Calculated properties

When an interstitial iron atom (Fe<sub>i</sub>) in wurtzite GaN (M<sub>tot</sub> = 5 μ_B at q = +3, M<sub>tot</sub> = 4 μ_B at q = +2) is calculated with DFT-r2SCAN (remark: one charge would lose its carrier to a band; such values missed their lab check), the relaxation energy (charge +3, from the geometry of charge +2) is 0.54 eV, the Huang Rhys factor (charge +3, from the geometry of charge +2) is 17, the effective phonon energy (charge +3, along the +3/+2 configuration coordinate) is 25 meV, the relaxation energy (charge +2, from the geometry of charge +3) is 0.51 eV, the Huang Rhys factor (charge +2, from the geometry of charge +3) is 16 and the effective phonon energy (charge +2, along the +3/+2 configuration coordinate) is 25 meV.
We ran HISS on a substitutional tungsten atom (W<sub>C</sub>) in cubic diamond (C) (M<sub>tot</sub> = 2 μ_B at q = 0, M<sub>tot</sub> = 1 μ_B at q = -1) (remark: such values missed their lab check) and found that its relaxation energy (charge 0, from the geometry of charge -1) is 0.03 eV, its Huang Rhys factor (charge 0, from the geometry of charge -1) is 0.34, its effective phonon energy (charge 0, along the 0/-1 configuration coordinate) is 83 meV, its relaxation energy (charge -1, from the geometry of charge 0) is 0.03 eV, its Huang Rhys factor (charge -1, from the geometry of charge 0) is 0.34 and its effective phonon energy (charge -1, along the 0/-1 configuration coordinate) is 83 meV.
When a vacant carbon site neighboring a fluorine atom occupying a carbon lattice site (Vac<sub>C</sub>–F<sub>C</sub>) in 4H-SiC (P6<sub>3</sub>mc, No. 186) (C(k) and C(k) sites, total magnetization 1 μ_B (q = +2) and 0 μ_B (q = +1), metastable structure at q = +1) is calculated with DFT-r2SCAN (remark: such values missed their lab check), the relaxation energy (charge +2, from the geometry of charge +1) is 0.44 eV, the Huang Rhys factor (charge +2, from the geometry of charge +1) is 8.6, the effective phonon energy (charge +2, along the +2/+1 configuration coordinate) is 45 meV, the relaxation energy (charge +1, from the geometry of charge +2) is 0.50 eV, the Huang Rhys factor (charge +1, from the geometry of charge +2) is 8.7 and the effective phonon energy (charge +1, along the +2/+1 configuration coordinate) is 51 meV.
When a platinum atom occupying a zirconium lattice site (Pt<sub>Zr</sub>) in baddeleyite (ZrO<sub>2</sub>) (spin magnetic moments of 1 and 0 μB in charge states -1 and -2, respectively, metastable in charge state -1) is calculated with DFT-r2SCAN (remark: one charge is never the lowest (negative U); such values missed their lab check), the relaxation energy (charge -1, from the geometry of charge -2) is 0.88 eV, the Huang Rhys factor (charge -1, from the geometry of charge -2) is 28, the effective phonon energy (charge -1, along the -1/-2 configuration coordinate) is 25 meV, the relaxation energy (charge -2, from the geometry of charge -1) is 0.99 eV, the Huang Rhys factor (charge -2, from the geometry of charge -1) is 30 and the effective phonon energy (charge -2, along the -1/-2 configuration coordinate) is 27 meV.
When In on Al's site in α-Al2O3 (R-3c) (net spin 0 μB at charge 0 and 1 μB at charge -1) is calculated with DFT-HSE06 (remark: one charge is never the lowest (negative U); from an extrapolated curve; such values missed their lab check), the relaxation energy (charge -1, from the geometry of charge 0) is 1.48 eV and the Huang Rhys factor (charge -1, from the geometry of charge 0) is 33.
We ran DD-r²SCAN on an osmium atom occupying a magnesium lattice site (Os<sub>Mg</sub>) in rocksalt MgO (M<sub>tot</sub> = 0 μ_B at q = 0, M<sub>tot</sub> = 1 μ_B at q = -1) (remark: such values missed their lab check) and found that its relaxation energy (charge 0, from the geometry of charge -1) is 1.94 eV, its Huang Rhys factor (charge 0, from the geometry of charge -1) is 31, its effective phonon energy (charge 0, along the 0/-1 configuration coordinate) is 57 meV, its effective phonon energy (charge -1, along the 0/-1 configuration coordinate) is 55 meV and its emission width at 0 K (hole capture at charge -1) is 0.78 eV.
We ran DFT-HSE06 on a vacancy of O in rutile SnO2 (P42/mnm) (net spin 0 μB at charge +2 and 1 μB at charge +1) (remark: such values missed their lab check) and found that its relaxation energy (charge +2, from the geometry of charge +1) is 0.91 eV, its Huang Rhys factor (charge +2, from the geometry of charge +1) is 30, its effective phonon energy (charge +2, along the +2/+1 configuration coordinate) is 24 meV, its effective phonon energy (charge +1, along the +2/+1 configuration coordinate) is 21 meV and its emission width at 0 K (hole capture at charge +1) is 0.47 eV.
We ran DFT-r2SCAN on a lanthanum atom occupying a calcium lattice site (La<sub>Ca</sub>) in CaF<sub>2</sub> (Fm-3m, No. 225) (spin magnetic moments of 1 and 0 μB in charge states 0 and -1, respectively, metastable in charge state -1) (remark: one charge would lose its carrier to a band; such values missed their lab check) and found that its relaxation energy (charge 0, from the geometry of charge -1) is 1.25 eV, its Huang Rhys factor (charge 0, from the geometry of charge -1) is 28, its effective phonon energy (charge 0, along the 0/-1 configuration coordinate) is 37 meV, its effective phonon energy (charge -1, along the 0/-1 configuration coordinate) is 34 meV and its emission width at 0 K (hole capture at charge -1) is 0.59 eV.
We ran DFT-HSE06 on C on Al's site in wurtzite AlN (P63mc) (net spin 0 μB at charge +1 and 1 μB at charge 0) (remark: such values missed their lab check) and found that its relaxation energy (charge +1, from the geometry of charge 0) is 1.43 eV.
When an interstitial hydrogen atom neighboring a tungsten atom occupying a hafnium lattice site (H<sub>i</sub>–W<sub>Hf</sub>) in m-HfO<sub>2</sub> (spin magnetic moments of 2 and 1 μB in charge states +1 and 0, respectively, metastable in charge state +1) is calculated with HISS (remark: such values missed their lab check), the relaxation energy (charge +1, from the geometry of charge 0) is 3.40 eV and the relaxation energy (charge 0, from the geometry of charge +1) is 2.40 eV.
When a nitrogen atom occupying an oxygen lattice site (N<sub>O</sub>) in A-type La<sub>2</sub>O<sub>3</sub> (spin magnetic moments of 0 and 1 μB in charge states +7 and +6, respectively, metastable in charge state +7) is calculated with DD-r²SCAN (remark: it has rearranged away from the named sites; a lower electronic state was found; one charge is never the lowest (negative U); an unsure charge correction; such values missed their lab check), the relaxation energy (charge +7, from the geometry of charge +6) is 1.42 eV, the Huang Rhys factor (charge +7, from the geometry of charge +6) is 38, the effective phonon energy (charge +7, along the +7/+6 configuration coordinate) is 33 meV, the relaxation energy (charge +6, from the geometry of charge +7) is 1.68 eV, the Huang Rhys factor (charge +6, from the geometry of charge +7) is 43 and the effective phonon energy (charge +6, along the +7/+6 configuration coordinate) is 36 meV.
When a cobalt atom occupying an aluminum lattice site (Co<sub>Al</sub>) in rhombohedral perovskite LaAlO<sub>3</sub> (M<sub>tot</sub> = 1 μ_B at q = +1, M<sub>tot</sub> = 0 μ_B at q = 0) is calculated with DFT-HSE06 (remark: such values missed their lab check), the relaxation energy (charge +1, from the geometry of charge 0) is 0.78 eV, the Huang Rhys factor (charge +1, from the geometry of charge 0) is 15, the effective phonon energy (charge +1, along the +1/0 configuration coordinate) is 43 meV, the relaxation energy (charge 0, from the geometry of charge +1) is 0.81 eV, the Huang Rhys factor (charge 0, from the geometry of charge +1) is 15 and the effective phonon energy (charge 0, along the +1/0 configuration coordinate) is 45 meV.
When a vacant gallium site neighboring a calcium atom occupying a gallium lattice site (Vac<sub>Ga</sub>–Ca<sub>Ga</sub>) in beta-Ga<sub>2</sub>O<sub>3</sub> (at Ga sites with 4 O neighbors (average 1.84 Å) and 4 O neighbors (average 1.84 Å), spin moment 4 μB in the +2 charge state and 3 μB in the +1 charge state, with the +1 charge state in a metastable structure) is calculated with DD-r²SCAN (remark: it has rearranged away from the named sites; one charge is never the lowest (negative U); the same atoms are lower as another defect; the spin is unsure; such values missed their lab check), the relaxation energy (charge +2, from the geometry of charge +1) is 1.37 eV, the Huang Rhys factor (charge +2, from the geometry of charge +1) is 34, the effective phonon energy (charge +2, along the +2/+1 configuration coordinate) is 35 meV, the relaxation energy (charge +1, from the geometry of charge +2) is 1.44 eV, the Huang Rhys factor (charge +1, from the geometry of charge +2) is 33 and the effective phonon energy (charge +1, along the +2/+1 configuration coordinate) is 39 meV.
When B on Si's site next to P on Si's site in alpha-quartz SiO2 (P3221) (net spin 0 μB at charge 0 and 1 μB at charge -1, in a metastable form at charge 0) is calculated with DFT-r2SCAN (remark: one charge is never the lowest (negative U); such values missed their lab check), the relaxation energy (charge 0, from the geometry of charge -1) is 3.52 eV, the Huang Rhys factor (charge 0, from the geometry of charge -1) is 80, the effective phonon energy (charge 0, along the 0/-1 configuration coordinate) is 41 meV, the effective phonon energy (charge -1, along the 0/-1 configuration coordinate) is 43 meV and the emission width at 0 K (hole capture at charge -1) is 0.81 eV.
We ran HISS on a substitutional gallium atom neighboring a substitutional aluminum atom (Ga<sub>Ge</sub>–Al<sub>Ge</sub>) in diamond-cubic Ge (M<sub>tot</sub> = 1 μ_B at q = -1, M<sub>tot</sub> = 0 μ_B at q = -2) (remark: the pair isn't bound at some charges; from an extrapolated curve; such values missed their lab check) and found that its relaxation energy (charge -1, from the geometry of charge -2) is 0.17 eV and its Huang Rhys factor (charge -1, from the geometry of charge -2) is 9.8.
We ran DD-r²SCAN on an interstitial copper atom neighboring a substitutional tin atom (Cu<sub>i</sub>–Sn<sub>Si</sub>) in diamond cubic Si (M<sub>tot</sub> = 0 μ_B at q = +1, M<sub>tot</sub> = 1 μ_B at q = 0) (remark: such values missed their lab check) and found that its relaxation energy (charge +1, from the geometry of charge 0) is 0.01 eV, its Huang Rhys factor (charge +1, from the geometry of charge 0) is 0.30, its effective phonon energy (charge +1, along the +1/0 configuration coordinate) is 32 meV, its relaxation energy (charge 0, from the geometry of charge +1) is 0.01 eV, its Huang Rhys factor (charge 0, from the geometry of charge +1) is 0.29 and its effective phonon energy (charge 0, along the +1/0 configuration coordinate) is 31 meV.